First-principles data

compound, space group, method, result
La3MgFe8, R3m, r2SCAN meta-GGA, nearest neighbours (Fe–Fe) 2.56 Å; nearest neighbours (La–Fe) 2.94 Å; nearest neighbours (Mg–Fe) 2.99 Å
Ti8AlSb2, C2/m, r2SCAN meta-GGA, nearest neighbours (Ti–Ti) 2.72 Å; nearest neighbours (Ti–Al) 2.80 Å; nearest neighbours (Ti–Sb) 2.82 Å
CsLuMo2O8, P-3m1, r2SCAN meta-GGA, nearest neighbours (Mo–O) 1.72 Å; nearest neighbours (Lu–O) 2.19 Å; nearest neighbours (Cs–O) 3.26 Å
TiTaPdPt, P4mm, r2SCAN meta-GGA, nearest neighbours (Ti–Pt) 2.62 Å; nearest neighbours (Ta–Pd) 2.68 Å
Rb6AuH2Cl3, C2/m, r²SCAN+rVV10, nearest neighbours (Rb–H) 3.06 Å; nearest neighbours (Rb–Cl) 3.17 Å; nearest neighbours (Rb–Au) 3.31 Å
CsTlSnBr6, P312, r²SCAN+rVV10, nearest neighbours (Sn–Br) 2.62 Å; nearest neighbours (Tl–Br) 3.29 Å; nearest neighbours (Cs–Br) 3.56 Å
Rb3Ac2BiS6, C2/m, r²SCAN+rVV10, nearest neighbours (Bi–S) 2.88 Å; nearest neighbours (Ac–S) 2.99 Å; nearest neighbours (Rb–S) 3.33 Å
LaFeRuP2, I-4m2, r2SCAN meta-GGA, nearest neighbours (Fe–P) 2.26 Å; nearest neighbours (Ru–P) 2.26 Å; nearest neighbours (La–P) 3.21 Å
Cs2HgIn2Cl6, P-1, r²SCAN+rVV10, nearest neighbours (In–Cl) 2.42 Å; nearest neighbours (Cs–Cl) 3.46 Å; nearest neighbours (Hg–Cl) 3.48 Å
HfZrTa2Si2, I4mm, r2SCAN meta-GGA, nearest neighbours (Ta–Ta) 2.71 Å; nearest neighbours (Ta–Si) 2.73 Å; nearest neighbours (Zr–Si) 2.77 Å; nearest neighbours (Hf–Si) 2.78 Å
CoPtO4, P21/c, r²SCAN+U, nearest neighbours (Co–O) 1.88 Å; nearest neighbours (Pt–O) 1.94 Å
Ni4Cu3Sn, Pmma, r2SCAN meta-GGA, nearest neighbours (Ni–Cu) 2.46 Å; nearest neighbours (Ni–Sn) 2.57 Å
Sc8As3SeS4, R-3m, r2SCAN meta-GGA, nearest neighbours (Sc–S) 2.60 Å; nearest neighbours (Sc–As) 2.68 Å; nearest neighbours (Sc–Se) 2.75 Å
SrAgAlSn2, I-4m2, r2SCAN meta-GGA, nearest neighbours (Ag–Sn) 2.79 Å; nearest neighbours (Al–Sn) 2.79 Å; nearest neighbours (Sr–Sn) 3.62 Å
AuScSe2, R-3m, r²SCAN+rVV10, nearest neighbours (Au–Se) 2.40 Å; nearest neighbours (Sc–Se) 2.69 Å
MgNiPd2, P4/mmm, r2SCAN meta-GGA, nearest neighbours (Mg–Pd) 2.63 Å; nearest neighbours (Ni–Pd) 2.63 Å
VRh2, Pnma, r2SCAN meta-GGA, nearest neighbours (V–Rh) 2.48 Å
Ti3NbIn2, Cmmm, r2SCAN meta-GGA, nearest neighbours (Ti–Nb) 2.76 Å; nearest neighbours (Ti–In) 2.86 Å
TiFe3, Cmcm, r2SCAN meta-GGA, nearest neighbours (Fe–Fe) 2.48 Å; nearest neighbours (Ti–Fe) 2.49 Å
NiRu3P2, Pmc21, r2SCAN meta-GGA, nearest neighbours (Ru–P) 2.24 Å; nearest neighbours (Ni–P) 2.28 Å
Sr2PdZnAl6, R-3, r2SCAN meta-GGA, nearest neighbours (Pd–Al) 2.50 Å; nearest neighbours (Zn–Al) 2.68 Å; nearest neighbours (Sr–Pd) 3.29 Å
Ca2NiPtO6, P21/c, r²SCAN+U, nearest neighbours (Pt–O) 1.96 Å; nearest neighbours (Ni–O) 2.00 Å; nearest neighbours (Ca–O) 2.29 Å
CuC10N2H6Br6, P-1, r²SCAN+rVV10, nearest neighbours (C–H) 1.08 Å; nearest neighbours (C–N) 1.33 Å; nearest neighbours (C–C) 1.38 Å; nearest neighbours (C–Br) 1.88 Å; nearest neighbours (Cu–N) 1.95 Å; nearest neighbours (Cu–Br) 2.45 Å
VCu2, P6/mmm, r2SCAN meta-GGA, nearest neighbours (Cu–Cu) 2.40 Å; nearest neighbours (V–V) 2.43 Å
GdY2N3, P-3m1, r2SCAN meta-GGA, nearest neighbours (Y–N) 2.45 Å; nearest neighbours (Gd–N) 2.48 Å
KAg2F3, Cmc21, r2SCAN meta-GGA, nearest neighbours (Ag–F) 2.27 Å; nearest neighbours (K–F) 2.64 Å
Zr11Rh4In9, Cmmm, r2SCAN meta-GGA, nearest neighbours (Zr–Rh) 2.70 Å; nearest neighbours (Rh–In) 2.90 Å; nearest neighbours (Zr–In) 3.03 Å
CH6O8P2Pu, P21/c, r²SCAN+rVV10, nearest neighbours (H–O) 0.97 Å; nearest neighbours (H–C) 1.09 Å; nearest neighbours (P–O) 1.53 Å; nearest neighbours (Pu–O) 2.22 Å
Nb2IrGa3, P63/mmc, r2SCAN meta-GGA, nearest neighbours (Ga–Ga) 2.49 Å; nearest neighbours (Ir–Ga) 2.52 Å; nearest neighbours (Nb–Nb) 2.82 Å
BaAgZn, P-6m2, r2SCAN meta-GGA, nearest neighbours (Ag–Zn) 2.71 Å; nearest neighbours (Ba–Ag) 3.54 Å
Y5SiS5, C2/m, r2SCAN meta-GGA, nearest neighbours (Y–S) 2.72 Å; nearest neighbours (Y–Si) 2.78 Å
Hf3Fe8Sn, R3m, r2SCAN meta-GGA, nearest neighbours (Fe–Fe) 2.47 Å; nearest neighbours (Hf–Fe) 2.88 Å; nearest neighbours (Fe–Sn) 2.90 Å